DFT results

At the MACE-MPA-0 (machine-learned potential) level, tetragonal Sr₃LaFe₄C₄ in I4mm, no. 107 shows a formation energy of -0.10 eV per atom.

At the LDA level, cubic Ti₆GaSb in Pm3̄, no. 200 shows a formation energy of -0.40 eV per atom.

According to LDA, orthorhombic Cu₂SiTe₃ in Cmc2₁, no. 36 (remark: doubtful: it includes the strain energy of another functional's geometry) has a formation energy of -0.03 eV per atom.

At the PBEsol+D3(BJ) level, cubic BaAg₅ in F4̄3m, no. 216 (remark: doubtful: it includes the strain energy of another functional's geometry) shows a formation energy of -0.03 eV per atom.

At the PET-MAD-S 1.6 (machine-learned potential) level, rhombohedral NaRhSSe in R3m, no. 160 shows a formation energy of -0.87 eV per atom.

At the HSE06 level, tetragonal ordered SrGa₁.₅Al₂.₅ in P4̄m2, no. 115 (remark: doubtful: it includes the strain energy of another functional's geometry) shows a formation energy of -0.34 eV per atom.

At the rev-vdW-DF2 level, trigonal Ti₂Ta₄CN₅ in P3m1, no. 156 (remark: doubtful: it includes the strain energy of another functional's geometry) shows a formation energy of -1.23 eV per atom.

At the r2SCAN+D3(BJ)+SOC level, hexagonal ordered Rb₀.₅Cs₀.₅ScSe₂ in P6̄m2, no. 187 shows a formation energy of -1.88 eV per atom.

According to vdW-DF-C09, trigonal In₇Zn₂ in P3̄1m, no. 162 has a formation energy of 0.09 eV per atom.

At the PBEsol level, tetragonal RhPt₂Sn in P4/mmm, no. 123 shows a formation energy of -0.39 eV per atom.

At the LDA level, orthorhombic Ba₂InAlO₅ in Imma, no. 74 (remark: doubtful: it includes the strain energy of another functional's geometry) shows a formation energy of -2.92 eV per atom.

According to r2SCAN, monoclinic ordered TiSi₀.₇₅Ge₀.₂₅ in Cm, no. 8 has a formation energy of -0.75 eV per atom.